{"formula": "Cu2O", "sg": "Pn-3m", "case": "neutral Cu vacancy, 24-atom cell, O-rich", "xc": "SevenNet-l3i5 (machine-learned potential)", "formation energy [eV]": -0.2}
{"formula": "cubic perovskite strontium titanium trioxide", "case": "neutral titanium-on-strontium antisite defect (Ti_Sr), simulation box of 40 atoms", "xc": "AM05+U", "net spin moment of the cell [μB]": 1.999, "largest spin moment on one atom [μB]": 1.770}